First-principles data

Formula & Symmetry & Functional & Result \\
\hline
V$_4$C$_3$ & #166 & r2SCAN & mass density 5.86 g/cm³; cohesive energy E$_c$ 6.51 eV atom⁻¹; N(E$_F$) 0.422 per eV per atom \\
RuGdLa$_3$I$_5$ & #1 & r2SCAN & shear modulus 11 GPa; elastic modulus (E) 27 GPa \\
V$_2$O$_6$As & #19 & r²SCAN+U & heat of formation -2.12 eV atom⁻¹ \\
TcMoTaHf$_3$Ba$_6$O$_{18}$ & #6 & HSE06 & theoretical E$_g$ 1.20 eV \\
Ba3Zn2O5 & Pbca & r2SCAN & mass density 6.08 g/cm³; energy relative to the most stable decomposition products 59 meV atom⁻¹; cohesive energy E$_c$ 4.65 eV atom⁻¹ \\
CuAsTe & #62 & HSE06 & mass density 5.88 g/cm³; energy relative to the most stable decomposition products -3 meV atom⁻¹ \\
BaVSe4 & P1 & r2SCAN & mass density 5.33 g/cm³; energy relative to the most stable decomposition products 8 meV atom⁻¹; cohesive energy E$_c$ 4.04 eV atom⁻¹ \\
Li4Mn8Fe3AlO16 & P-4m2 & HSE06 & maximum local magnetic moment 4.01 μ_B; net magnetization 0.15 T; energy advantage of parallel spin alignment over the best alternative arrangement -202 meV per magnetic atom \\